First-principles data

At the DD-r2SCAN level, the N_O-N_O associate in zircon-type HfSiO4 (ground-state configuration in each charge state) (remark: the pair may not be bound; not checked against measurements) shows a lowest principal value of the elastic dipole (positive if it expands the crystal) (charge -2, Fermi level at the valence band top) of 8.4 eV, a middle principal value of the elastic dipole (positive if it expands the crystal) (charge -2, Fermi level at the valence band top) of 9.7 eV and a highest principal value of the elastic dipole (positive if it expands the crystal) (charge -2, Fermi level at the valence band top) of 16.1 eV. According to DFT (r2SCAN), S on O's site next to a vacancy of O in wurtzite ZnO (space group P63mc) (in the lowest form on its migration path) (remark: a rival form or path lies close; not checked against measurements) has a lowest principal value of the elastic dipole (positive if it expands the crystal) (charge +2, Fermi level at the valence band top) of 19.7 eV, a middle principal value of the elastic dipole (positive if it expands the crystal) (charge +2, Fermi level at the valence band top) of 25.2 eV and a highest principal value of the elastic dipole (positive if it expands the crystal) (charge +2, Fermi level at the valence band top) of 26.7 eV. At the hybrid DFT (HSE06) level, Co_i in sinoite (Si2N2O) (in the most stable geometry along its diffusion pathway) (remark: a rival form or path lies close; the supercell may bias an open shell's anisotropy; not checked against measurements) shows a lowest principal value of the elastic dipole (positive if it expands the crystal) (charge +1, Fermi level at the valence band top) of -6.5 eV, a middle principal value of the elastic dipole (positive if it expands the crystal) (charge +1, Fermi level at the valence band top) of -5.2 eV and a highest principal value of the elastic dipole (positive if it expands the crystal) (charge +1, Fermi level at the valence band top) of -3.1 eV. According to DFT (r2SCAN), the S_O-Ta_Hf associate in monoclinic HfO2 (ground-state configuration in each charge state) (remark: the supercell may bias an open shell's anisotropy; not checked against measurements) has a lowest principal value of the elastic dipole (positive if it expands the crystal) (charge -1, Fermi level at the valence band top) of -1.2 eV, a middle principal value of the elastic dipole (positive if it expands the crystal) (charge -1, Fermi level at the valence band top) of 8.4 eV and a highest principal value of the elastic dipole (positive if it expands the crystal) (charge -1, Fermi level at the valence band top) of 20.9 eV. At the DFT (r2SCAN) level, the Cd_Ga-Vac_P associate in zinc-blende GaP (space group F-43m, #216) (ground-state configuration in each charge state) (remark: the spin is unsure; not checked against measurements) shows a lowest principal value of the elastic dipole (positive if it expands the crystal) (charge -2, Fermi level at the valence band top) of -13.2 eV, a middle principal value of the elastic dipole (positive if it expands the crystal) (charge -2, Fermi level at the valence band top) of -11.6 eV and a highest principal value of the elastic dipole (positive if it expands the crystal) (charge -2, Fermi level at the valence band top) of 1.9 eV. At the hybrid DFT (HSE06) level, B on Mg's site next to Li on Mg's site in MgO (space group Fm-3m) (in its lowest form at each charge) (remark: the supercell may bias an open shell's anisotropy; not checked against measurements) shows a lowest principal value of the elastic dipole (positive if it expands the crystal) (charge -1, Fermi level at the valence band top) of -3.1 eV, a middle principal value of the elastic dipole (positive if it expands the crystal) (charge -1, Fermi level at the valence band top) of -1.0 eV and a highest principal value of the elastic dipole (positive if it expands the crystal) (charge -1, Fermi level at the valence band top) of 8.2 eV. At the DFT (r2SCAN) level, Ir_i in α-Al2O3 (ground-state configuration in each charge state) (remark: the same atoms are lower as another defect; not checked against measurements) shows a lowest principal value of the elastic dipole (positive if it expands the crystal) (charge +3, Fermi level at the valence band top) of 16.8 eV, a middle principal value of the elastic dipole (positive if it expands the crystal) (charge +3, Fermi level at the valence band top) of 16.8 eV and a highest principal value of the elastic dipole (positive if it expands the crystal) (charge +3, Fermi level at the valence band top) of 61.2 eV. According to DFT (r2SCAN), S on Zn's site in zinc-blende ZnS (space group F-43m) (in its lowest form at each charge) (remark: not checked against measurements) has a lowest principal value of the elastic dipole (positive if it expands the crystal) (charge +1, Fermi level at the valence band top) of 2.4 eV, a middle principal value of the elastic dipole (positive if it expands the crystal) (charge +1, Fermi level at the valence band top) of 9.8 eV and a highest principal value of the elastic dipole (positive if it expands the crystal) (charge +1, Fermi level at the valence band top) of 10.2 eV. According to DFT (r2SCAN), the B_C-Si_C associate in 4H-SiC (ground-state configuration in each charge state) (remark: not checked against measurements) has a lowest principal value of the elastic dipole (positive if it expands the crystal) (charge -1, Fermi level at the valence band top) of 27.2 eV, a middle principal value of the elastic dipole (positive if it expands the crystal) (charge -1, Fermi level at the valence band top) of 28.5 eV and a highest principal value of the elastic dipole (positive if it expands the crystal) (charge -1, Fermi level at the valence band top) of 33.1 eV. According to hybrid DFT (HSE06), N_i in cubic InP (space group F-43m, #216) (in the most stable geometry along its diffusion pathway) (remark: a rival form or path lies close; the same calculation in r2SCAN missed its lab check) has a lowest principal value of the elastic dipole (positive if it expands the crystal) (charge +1, Fermi level at the valence band top) of 1.9 eV, a middle principal value of the elastic dipole (positive if it expands the crystal) (charge +1, Fermi level at the valence band top) of 8.3 eV and a highest principal value of the elastic dipole (positive if it expands the crystal) (charge +1, Fermi level at the valence band top) of 10.1 eV. According to hybrid DFT (HSE06), the Sb_Ge-Vac_Ge associate in diamond-cubic Ge (ground-state configuration in each charge state) (remark: the spin is unsure) has a lowest principal value of the elastic dipole (positive if it expands the crystal) (charge -1, Fermi level at the valence band top) of -6.3 eV, a middle principal value of the elastic dipole (positive if it expands the crystal) (charge -1, Fermi level at the valence band top) of -6.3 eV and a highest principal value of the elastic dipole (positive if it expands the crystal) (charge -1, Fermi level at the valence band top) of 0.6 eV. At the HSEsol level, the Ca_La-H_i associate in rhombohedral LaAlO3 (ground-state configuration in each charge state) (remark: rough, as the host's stress is far from linear; the pair may not be bound; not checked against measurements) shows a lowest principal value of the elastic dipole (positive if it expands the crystal) (charge -2, Fermi level at the valence band top) of -4.9 eV, a middle principal value of the elastic dipole (positive if it expands the crystal) (charge -2, Fermi level at the valence band top) of 10.8 eV and a highest principal value of the elastic dipole (positive if it expands the crystal) (charge -2, Fermi level at the valence band top) of 13.3 eV.